Computed values

ωB97M-V/C-PCM//B3LYP-D4 run on acid hydrolysis of the Si–N bond in the silicon nitride cluster model SiF3-NHSiH3 by H3O⁺ in aqueous solution, no additional explicit waters, 1 M etchant, associative pathway (remark: this method missed its lab check; with so few waters the barrier may be far off; ωB97M-V's Si-N barriers are far below those from measured etch rates) finished: ΔG‡ at 25 °C (maximum rise in G from the reactants or any prior minimum) = 94.7 kJ mol⁻¹, log10 of the Eyring rate constant per bond (s⁻¹) at 25 °C and 1 M etchant = -3.8
ωB97M-V/SMD//B3LYP-D4 run on Si-Si bond-breaking attack of HF2⁻(aq) on the Si(SiH3)F2-SiH3 cluster model of silicon, with 2 extra explicit water molecules and 1 M etchant, via an associative route (remark: this method missed its lab check) finished: E_el(product complex) − E_el(separated reactants) = -197.8 kJ mol⁻¹